Cd5 S4 Se1 (R-3m, no. 166), neutral Se<sub>Cd</sub> (site 3 of 3), 30-atom simulation cell
functional: DFT-r2SCAN
average outward displacement of the defect's nearest neighbors: 0.091 Å
greatest distance moved by any host atom: 0.484 Å

Al2 C3 Hf2 Ti3 (R-3m, no. 166), neutral Al<sub>Ti</sub> (6-fold site), 40-atom simulation cell
functional: DFT-r2SCAN
average outward displacement of the defect's nearest neighbors: 0.006 Å
greatest distance moved by any host atom: 0.019 Å

MgBeZn2O4 (I-42m), neutral Zn vacancy, 40-atom cell
functional: DFT-r2SCAN
average outward displacement of the defect's nearest neighbors: 0.157 Å
greatest distance moved by any host atom: 0.161 Å

Ir1 Mg2 Si2 (P4/mbm, no. 127), neutral V<sub>Mg</sub>, 40-atom simulation cell
functional: DFT-r2SCAN
average outward displacement of the defect's nearest neighbors: -0.036 Å
greatest distance moved by any host atom: 0.198 Å

AmP (Fm-3m), neutral Am vacancy, 32-atom cell
functional: DFT-PBEsol
average outward displacement of the defect's nearest neighbors: 0.094 Å
greatest distance moved by any host atom: 0.094 Å

S1 Se1 W1 (Pnnm, no. 58), neutral V<sub>S</sub>, 24-atom simulation cell
functional: r2SCAN+D3(BJ)
average outward displacement of the defect's nearest neighbors: -0.053 Å
greatest distance moved by any host atom: 0.108 Å

Cu1 Sr1 (Pnma, no. 62), neutral V<sub>Sr</sub> (site 2 of 2), 32-atom simulation cell
functional: DFT-r2SCAN
average outward displacement of the defect's nearest neighbors: 0.076 Å
greatest distance moved by any host atom: 0.225 Å

Br2 Cl2 Cs2 Pt1 (Pmm2, no. 25), neutral V<sub>Cl</sub>, 28-atom simulation cell
functional: DFT-HSE06
average outward displacement of the defect's nearest neighbors: 0.109 Å
greatest distance moved by any host atom: 0.259 Å

Ca2 Ni3 Si4 Zn1 (P-4m2, no. 115), neutral V<sub>Si</sub> (site 1 of 3), 30-atom simulation cell
functional: DFT-r2SCAN
average outward displacement of the defect's nearest neighbors: -0.028 Å
greatest distance moved by any host atom: 0.121 Å

Ba2 H2 Se1 (P-3m1, no. 164), neutral V<sub>H</sub>, 30-atom simulation cell
functional: DFT-r2SCAN
average outward displacement of the defect's nearest neighbors: 0.077 Å
greatest distance moved by any host atom: 0.082 Å

Ca1 In2 O6 Ti1 (R3, no. 146), neutral Ti<sub>In</sub> (site 1 of 2), 40-atom simulation cell
functional: DFT-r2SCAN
average outward displacement of the defect's nearest neighbors: -0.160 Å
greatest distance moved by any host atom: 0.241 Å

Fe8 Ni1 Y3 (R-3m, no. 166), neutral V<sub>Fe</sub> (6-fold site), 36-atom simulation cell
functional: DFT-r2SCAN
average outward displacement of the defect's nearest neighbors: -0.049 Å
greatest distance moved by any host atom: 0.176 Å

Cd3 S4 Zn1 (P3m1, no. 156), neutral V<sub>S</sub> (site 2 of 8), 48-atom simulation cell
functional: DFT-r2SCAN
average outward displacement of the defect's nearest neighbors: -0.470 Å
greatest distance moved by any host atom: 0.642 Å

HfGe3O8 (C2/m), neutral O vacancy (site 3 of 3), 36-atom cell
functional: DFT-r2SCAN
average outward displacement of the defect's nearest neighbors: 0.020 Å
greatest distance moved by any host atom: 0.370 Å

Cr3 Cu2 Sb1 Se8 (R-3m, no. 166), neutral Cr<sub>Cu</sub>, 28-atom simulation cell
functional: DFT-PBEsol
average outward displacement of the defect's nearest neighbors: 0.018 Å
greatest distance moved by any host atom: 0.088 Å

Ca3 Ge2 In3 Pd1 (P31m, no. 157), neutral V<sub>Ge</sub>, 27-atom simulation cell
functional: DFT-r2SCAN
average outward displacement of the defect's nearest neighbors: 0.002 Å
greatest distance moved by any host atom: 0.094 Å

Al7 Ni5 Rh2 (P2/m, no. 10), neutral V<sub>Al</sub> (site 1 of 4), 28-atom simulation cell
functional: DFT-r2SCAN
average outward displacement of the defect's nearest neighbors: -0.016 Å
greatest distance moved by any host atom: 0.056 Å

Ga5 In1 P6 (P2, no. 3), neutral In<sub>Ga</sub> (site 2 of 3), 24-atom simulation cell
functional: DFT-r2SCAN
average outward displacement of the defect's nearest neighbors: 0.126 Å
greatest distance moved by any host atom: 0.132 Å

Hf1 Pd6 Ta1 (P6<sub>3</sub>/mmc, no. 194), neutral V<sub>Hf</sub>, 48-atom simulation cell
functional: DFT-r2SCAN
average outward displacement of the defect's nearest neighbors: -0.015 Å
greatest distance moved by any host atom: 0.045 Å

Mn4 V3 W1 (Pmmm, no. 47), neutral Mn<sub>V</sub> (8-fold site), 32-atom simulation cell
functional: DFT-r2SCAN
remark: doubtful
average outward displacement of the defect's nearest neighbors: 0.049 Å
greatest distance moved by any host atom: 0.052 Å

PtPd3In4 (R3), neutral Pd-on-In antisite (next to 6 In, 6 Pd and 1 Pt), 32-atom cell
functional: DFT-r2SCAN
average outward displacement of the defect's nearest neighbors: -0.022 Å
greatest distance moved by any host atom: 0.187 Å

Mo5 Nb1 W2 (I4/mmm, no. 139), neutral Mo<sub>Nb</sub>, 32-atom simulation cell
functional: DFT-r2SCAN
average outward displacement of the defect's nearest neighbors: -0.019 Å
greatest distance moved by any host atom: 0.019 Å

Al5 Cu4 Ru1 (Cm, no. 8), neutral Ru<sub>Al</sub> (next to 5 Al, 5 Cu and 1 Ru), 30-atom simulation cell
functional: DFT-r2SCAN
average outward displacement of the defect's nearest neighbors: -0.030 Å
greatest distance moved by any host atom: 0.226 Å

Cd3 Pb1 Se3 Te1 (Pmm2, no. 25), neutral V<sub>Cd</sub> (next to 2 Se and 2 Te), 32-atom simulation cell
functional: DFT-HSE06
average outward displacement of the defect's nearest neighbors: -0.429 Å
greatest distance moved by any host atom: 0.991 Å